crystal & space group & case & theory & remark & work function φ [eV] \\
\hline
HfTa4Nb5(101) surface & P4/mmm & film 6.4 angstroms in thickness & HISS & - & 3.83 \\
Ni3Cu & C2/m & (010) surface, 3.7 Å film & HISS & doubtful & 4.20 \\